First-principles data

Rb3Al2Bi3 (space group #63) / r2SCAN+rVV10 shifted to the HSE06 gap / refractive index at 589 nm (along a): 3.60 / refractive index at 589 nm (along b): 3.41 / refractive index at 589 nm (along c): 5.19
Pm3Sm5N8 (space group #166) / r2SCAN meta-GGA / electron effective mass: 0.13 m_e
Y3Pd2 (space group #148) / r2SCAN meta-GGA / plasma frequency: 1.88 eV / rms Fermi velocity: 1.81 ×10⁵ m/s / resistivity times mean free path: 27.4 ×10⁻¹⁶ Ω m² / lowest plasma frequency: 1.76 eV / highest plasma frequency: 2.09 eV / resistivity times mean free path along best axis: 22.3 ×10⁻¹⁶ Ω m²
HfAgGa (space group P-6m2) / r2SCAN meta-GGA / plasma frequency: 4.46 eV / rms Fermi velocity: 5.32 ×10⁵ m/s / resistivity times mean free path: 13.9 ×10⁻¹⁶ Ω m² / lowest plasma frequency: 3.74 eV / highest plasma frequency: 5.64 eV / resistivity times mean free path along best axis: 9.22 ×10⁻¹⁶ Ω m²